{"compound": "CaTiPt", "space_group": "P4/nmm", "method": "r2SCAN meta-GGA", "orbital-resolved DOS at EF for Ca 3d (eV⁻¹ per Ca atom)": 0.48, "orbital-resolved DOS at EF for Ti 3d (eV⁻¹ per Ti atom)": 1.15, "orbital-resolved DOS at EF for Pt 5d (eV⁻¹ per Pt atom)": 0.13}
{"compound": "Nb3Co2Si", "space_group": "Fd-3m", "method": "r2SCAN meta-GGA", "orbital-resolved DOS at EF for Nb 4d (eV⁻¹ per Nb atom)": 0.90, "orbital-resolved DOS at EF for Co 3d (eV⁻¹ per Co atom)": 0.74, "orbital-resolved DOS at EF for Si 3p (eV⁻¹ per Si atom)": 0.12}
{"compound": "Ag2MnO2(PO4)", "space_group": "C2/m", "method": "r2SCAN+U", "orbital-resolved DOS at EF for Ag 4d (eV⁻¹ per Ag atom)": 0.39, "orbital-resolved DOS at EF for Mn 3d (eV⁻¹ per Mn atom)": 0.091, "orbital-resolved DOS at EF for P 3p (eV⁻¹ per P atom)": 0.008, "orbital-resolved DOS at EF for O 2p (eV⁻¹ per O atom)": 0.16}
{"compound": "bilayer calcium ruthenate", "space_group": "P2/c", "method": "r2SCAN meta-GGA", "orbital-resolved DOS at EF for Ca 3d (eV⁻¹ per Ca atom)": 0.029, "orbital-resolved DOS at EF for Ru 4d (eV⁻¹ per Ru atom)": 1.09, "orbital-resolved DOS at EF for O 2p (eV⁻¹ per O atom)": 0.14}
{"compound": "V3W3Mo2", "space_group": "Immm", "method": "r2SCAN meta-GGA", "orbital-resolved DOS at EF for V 3d (eV⁻¹ per V atom)": 0.52, "orbital-resolved DOS at EF for W 5d (eV⁻¹ per W atom)": 0.34, "orbital-resolved DOS at EF for Mo 4d (eV⁻¹ per Mo atom)": 0.32}
{"compound": "Mn5Pd4Au", "space_group": "P4/mmm", "method": "r2SCAN meta-GGA", "orbital-resolved DOS at EF for Mn 3d (eV⁻¹ per Mn atom)": 0.12, "orbital-resolved DOS at EF for Pd 4d (eV⁻¹ per Pd atom)": 0.047, "orbital-resolved DOS at EF for Au 5d (eV⁻¹ per Au atom)": 0.11}
{"compound": "CaYRh4Ge4", "space_group": "P4/mmm", "method": "r2SCAN meta-GGA", "orbital-resolved DOS at EF for Ca 3d (eV⁻¹ per Ca atom)": 0.24, "orbital-resolved DOS at EF for Y 4d (eV⁻¹ per Y atom)": 0.86, "orbital-resolved DOS at EF for Rh 4d (eV⁻¹ per Rh atom)": 0.39, "orbital-resolved DOS at EF for Ge 4s (eV⁻¹ per Ge atom)": 0.031, "orbital-resolved DOS at EF for Ge 4p (eV⁻¹ per Ge atom)": 0.22}
{"compound": "Sc5Si2Se2", "space_group": "Cmce", "method": "r2SCAN meta-GGA", "orbital-resolved DOS at EF for Sc 3d (eV⁻¹ per Sc atom)": 0.89, "orbital-resolved DOS at EF for Si 3p (eV⁻¹ per Si atom)": 0.083, "orbital-resolved DOS at EF for Se 4p (eV⁻¹ per Se atom)": 0.036}
{"compound": "RaSrAs6", "space_group": "Cm", "method": "r2SCAN+rVV10", "orbital-resolved DOS at EF for Ra 6d (eV⁻¹ per Ra atom)": 0.028, "orbital-resolved DOS at EF for Sr 4d (eV⁻¹ per Sr atom)": 0.027, "orbital-resolved DOS at EF for As 4s (eV⁻¹ per As atom)": 0.006, "orbital-resolved DOS at EF for As 4p (eV⁻¹ per As atom)": 0.055}
{"compound": "VCr2Si", "space_group": "P42/mmc", "method": "r2SCAN meta-GGA", "orbital-resolved DOS at EF for V 3d (eV⁻¹ per V atom)": 0.73, "orbital-resolved DOS at EF for Cr 3d (eV⁻¹ per Cr atom)": 0.76, "orbital-resolved DOS at EF for Si 3p (eV⁻¹ per Si atom)": 0.092}
{"compound": "HfRuGe2", "space_group": "Pbam", "method": "r2SCAN meta-GGA", "orbital-resolved DOS at EF for Hf 5d (eV⁻¹ per Hf atom)": 0.57, "orbital-resolved DOS at EF for Ru 4d (eV⁻¹ per Ru atom)": 0.56, "orbital-resolved DOS at EF for Ge 4s (eV⁻¹ per Ge atom)": 0.017, "orbital-resolved DOS at EF for Ge 4p (eV⁻¹ per Ge atom)": 0.12}
{"compound": "AuSn3Sb2", "space_group": "Immm", "method": "r2SCAN+rVV10", "orbital-resolved DOS at EF for Au 5d (eV⁻¹ per Au atom)": 0.093, "orbital-resolved DOS at EF for Sn 5s (eV⁻¹ per Sn atom)": 0.087, "orbital-resolved DOS at EF for Sn 5p (eV⁻¹ per Sn atom)": 0.41, "orbital-resolved DOS at EF for Sb 5s (eV⁻¹ per Sb atom)": 0.046, "orbital-resolved DOS at EF for Sb 5p (eV⁻¹ per Sb atom)": 0.44}
{"compound": "La6Ni3Zn", "space_group": "P21/m", "method": "r2SCAN meta-GGA", "orbital-resolved DOS at EF for La 5d (eV⁻¹ per La atom)": 1.06, "orbital-resolved DOS at EF for La 4f (eV⁻¹ per La atom)": 0.10, "orbital-resolved DOS at EF for Ni 3d (eV⁻¹ per Ni atom)": 0.31, "orbital-resolved DOS at EF for Zn 3d (eV⁻¹ per Zn atom)": 0.012}
{"compound": "Sr5YIn6", "space_group": "Immm", "method": "r2SCAN meta-GGA", "orbital-resolved DOS at EF for Sr 4d (eV⁻¹ per Sr atom)": 0.34, "orbital-resolved DOS at EF for Y 4d (eV⁻¹ per Y atom)": 0.70, "orbital-resolved DOS at EF for In 5s (eV⁻¹ per In atom)": 0.050, "orbital-resolved DOS at EF for In 5p (eV⁻¹ per In atom)": 0.44}
{"compound": "Pd7Pt", "space_group": "Fm-3m", "method": "r2SCAN meta-GGA", "orbital-resolved DOS at EF for Pd 4d (eV⁻¹ per Pd atom)": 1.44, "orbital-resolved DOS at EF for Pt 5d (eV⁻¹ per Pt atom)": 1.38}
{"compound": "Tl2Cr3S6", "space_group": "C2/m", "method": "r2SCAN meta-GGA", "orbital-resolved DOS at EF for Tl 6s (eV⁻¹ per Tl atom)": 0.082, "orbital-resolved DOS at EF for Tl 6p (eV⁻¹ per Tl atom)": 0.010, "orbital-resolved DOS at EF for Cr 3d (eV⁻¹ per Cr atom)": 0.13, "orbital-resolved DOS at EF for S 3p (eV⁻¹ per S atom)": 0.16}
{"compound": "Ta5NbIr2", "space_group": "P-4m2", "method": "r2SCAN meta-GGA", "orbital-resolved DOS at EF for Ta 5d (eV⁻¹ per Ta atom)": 0.30, "orbital-resolved DOS at EF for Nb 4d (eV⁻¹ per Nb atom)": 0.39, "orbital-resolved DOS at EF for Ir 5d (eV⁻¹ per Ir atom)": 0.22}
{"compound": "LaYPd4", "space_group": "Cmcm", "method": "r2SCAN meta-GGA", "orbital-resolved DOS at EF for La 5d (eV⁻¹ per La atom)": 0.36, "orbital-resolved DOS at EF for La 4f (eV⁻¹ per La atom)": 0.032, "orbital-resolved DOS at EF for Y 4d (eV⁻¹ per Y atom)": 0.40, "orbital-resolved DOS at EF for Pd 4d (eV⁻¹ per Pd atom)": 0.057}
{"compound": "LaCuAu11", "space_group": "C2/m", "method": "r2SCAN meta-GGA", "orbital-resolved DOS at EF for La 5d (eV⁻¹ per La atom)": 0.58, "orbital-resolved DOS at EF for La 4f (eV⁻¹ per La atom)": 0.094, "orbital-resolved DOS at EF for Cu 3d (eV⁻¹ per Cu atom)": 0.12, "orbital-resolved DOS at EF for Au 5d (eV⁻¹ per Au atom)": 0.075}
{"compound": "Cu3V(PO4)4", "space_group": "Pm", "method": "r2SCAN meta-GGA", "orbital-resolved DOS at EF for Cu 3d (eV⁻¹ per Cu atom)": 0.30, "orbital-resolved DOS at EF for V 3d (eV⁻¹ per V atom)": 0.012, "orbital-resolved DOS at EF for P 3p (eV⁻¹ per P atom)": 0.003, "orbital-resolved DOS at EF for O 2p (eV⁻¹ per O atom)": 0.040}
{"compound": "TiNb2Te6", "space_group": "C2/m", "method": "r2SCAN+rVV10", "orbital-resolved DOS at EF for Ti 3d (eV⁻¹ per Ti atom)": 0.64, "orbital-resolved DOS at EF for Nb 4d (eV⁻¹ per Nb atom)": 1.15, "orbital-resolved DOS at EF for Te 5s (eV⁻¹ per Te atom)": 0.012, "orbital-resolved DOS at EF for Te 5p (eV⁻¹ per Te atom)": 0.23}
{"compound": "Ti3Fe2Pd2As4", "space_group": "Pm", "method": "r2SCAN meta-GGA", "orbital-resolved DOS at EF for Ti 3d (eV⁻¹ per Ti atom)": 0.47, "orbital-resolved DOS at EF for Fe 3d (eV⁻¹ per Fe atom)": 0.26, "orbital-resolved DOS at EF for Pd 4d (eV⁻¹ per Pd atom)": 0.093, "orbital-resolved DOS at EF for As 4s (eV⁻¹ per As atom)": 0.003, "orbital-resolved DOS at EF for As 4p (eV⁻¹ per As atom)": 0.062}
{"compound": "Sr4AuSb2", "space_group": "R-3m", "method": "r2SCAN+rVV10", "orbital-resolved DOS at EF for Sr 4d (eV⁻¹ per Sr atom)": 0.53, "orbital-resolved DOS at EF for Au 5d (eV⁻¹ per Au atom)": 0.012, "orbital-resolved DOS at EF for Sb 5s (eV⁻¹ per Sb atom)": 0.056, "orbital-resolved DOS at EF for Sb 5p (eV⁻¹ per Sb atom)": 0.048}
{"compound": "Sr2PdPtSn4", "space_group": "Amm2", "method": "r2SCAN meta-GGA", "orbital-resolved DOS at EF for Sr 4d (eV⁻¹ per Sr atom)": 0.27, "orbital-resolved DOS at EF for Pd 4d (eV⁻¹ per Pd atom)": 0.16, "orbital-resolved DOS at EF for Pt 5d (eV⁻¹ per Pt atom)": 0.17, "orbital-resolved DOS at EF for Sn 5s (eV⁻¹ per Sn atom)": 0.057, "orbital-resolved DOS at EF for Sn 5p (eV⁻¹ per Sn atom)": 0.31}